First-principles data

| compound | space group | method | G_H [GPa] | E_VRH [GPa] | C11 [GPa] | C12 [GPa] | C13 [GPa] | C33 [GPa] |
|---|---|---|---|---|---|---|---|---|
| Ni1 Si4 Ta1 | R3̄m, No. 166 | MACE-MPA-0 (machine-learned potential) | 59.94 | 157.6 | 178.6 | 105.1 | 105.3 | 333.4 |